| crystal | space group | method | remark | result |
|---|---|---|---|---|
| Rb3Ce2TbS6 | C2/m | r2SCAN+rVV10 | - | electron mass (at 3° from the normal to the ab plane) 0.92 m_e; electron mass (across that direction) 1.1 m_e |
| C$_{12}$H$_{12}$O$_{4}$ | C2/m | r2SCAN+rVV10 | - | formation energy -0.11 eV per atom |
| Co-Hf-In compound Co$_{2}$HfIn | Fm$\bar{3}$m | r2SCAN meta-GGA | - | bulk modulus 146 GPa |
| La$_{3}$Pt$_{4}$Si$_{2}$ (lanthanum platinum silicide) | C2/m | r2SCAN meta-GGA | - | states at the Fermi level 0.53 per eV per atom |
| TlCuZrSeS$_{2}$ | Cmcm | r2SCAN meta-GGA | - | volume 22.9 Å³ per atom |
| V-Cr-Ru compound V$_{5}$CrRu$_{2}$ | I4/mmm | r2SCAN meta-GGA | - | bulk modulus 213 GPa |
| ordered Zr$_{0.5}$Ti$_{0.5}$ | Amm2 | r2SCAN meta-GGA | - | states at the Fermi level 0.82 per eV per atom |
| RaPb(BO$_{3}$)$_{2}$ | R$\bar{3}$ | r2SCAN meta-GGA | - | hole mass (in the ab plane) 5.0 m_e; hole mass (along c) 7.9 m_e |
| Sc-Ti-Ni compound Sc$_{5}$TiNi$_{6}$ | Immm | r2SCAN meta-GGA | - | wavelength (dip in reflectance) 530 nm; reflectance (dip in reflectance) 34 % |
| C14H12Cl2Cu2N6 | C2/c | r2SCAN+rVV10 | - | volume 9.9 Å³ per atom |
| Ag-Au-Zn compound Ag$_{2}$AuZn$_{7}$ | Cm | r2SCAN meta-GGA | - | nearest neighbours (Zn–Zn) 2.50 Å; nearest neighbours (Ag–Zn) 2.63 Å; nearest neighbours (Au–Zn) 2.63 Å |
| ZrIrIn2 | Cmcm | r2SCAN meta-GGA | - | field gradient Vzz (Zr) 11.8 ×10²¹ V/m²; field gradient's asymmetry (Zr) 0.41; quadrupole coupling size (Zr) 50.3 MHz; highest NQR line (Zr) 14.6 MHz; field gradient Vzz (In) -10.2 ×10²¹ V/m²; field gradient's asymmetry (In) 0.04 |
| Cs$_{2}$ZnNiF$_{6}$ (cesium zinc nickel fluoride) | R$\bar{3}$m | r2SCAN+U | - | hole mass (in the ab plane) 4.7 m_e; hole mass (along c) 17 m_e |
| Mg-Pd-Zn compound Mg$_{2}$Pd$_{4}$Zn$_{3}$ | C2/m | r2SCAN meta-GGA | - | mean interband ε2 from 800 to 2500 nm 26 |
| AgTi$_{3}$Se$_{6}$ (silver titanium selenide) | R$\bar{3}$ | r2SCAN meta-GGA | - | mean Bader basin volume (Ag) 18.9 Å³; mean Bader basin volume (Ti) 9.8 Å³; mean Bader basin volume (Se) 29.2 Å³ |
| ordered In$_{0.75}$Al$_{0.25}$Te | Pmn2$_{1}$ | r2SCAN+rVV10 | - | states at Fermi level with spin-orbit coupling 0.25 per eV per atom |
| C$_{6}$H$_{5}$Cl$_{3}$Se | P$\bar{1}$ | r2SCAN+rVV10 | - | mean Bader basin volume (C) 11.0 Å³; mean Bader basin volume (H) 6.2 Å³; mean Bader basin volume (Se) 16.6 Å³; mean Bader basin volume (Cl) 29.3 Å³ |
| Co-Rh-Ir compound Co$_{4}$RhIr | Immm | r2SCAN meta-GGA | - | mean interband ε2 from 800 to 2500 nm 47 |
| YCo$_{2}$GeP | I4mm | r2SCAN meta-GGA | - | net magnetic moment 0.28 μB per atom |
| Y$_{4}$CN | Imma | r2SCAN meta-GGA | - | interband ε2 (0.5 eV) 23; interband ε2 (0.75 eV) 24; interband ε2 (1 eV) 13; interband ε2 (1.25 eV) 6.4; interband ε2 (1.5 eV) 6.0; interband ε2 (2 eV) 11 |
| TlPrMo2O8 | P4/nnc | HSE06 hybrid DFT | 4f levels left out | calculated band gap 4.63 eV |
| Rb$_{2}$NbBr$_{5}$Cl | I4mm | r2SCAN+rVV10 | - | mean electron effective mass 1.70 electron masses |
| LiTl$_{2}$SrBr$_{5}$ (lithium thallium strontium bromide) | Cmc2$_{1}$ | r2SCAN+rVV10 shifted to the HSE06 gap | - | onset of direct absorption at 1 per μm 4.01 eV; calculated onset above band gap 0.19 eV; onset of direct absorption at 10 per μm 4.55 eV; direct absorption at 589 nm 0.00 per μm; efficiency of an ideal solar cell 0.5 μm thick by direct absorption 0.1 % |
| CaAl$_{2}$As$_{2}$O$_{7}$ | R32 | HSE06 hybrid DFT | - | calculated band gap 5.54 eV |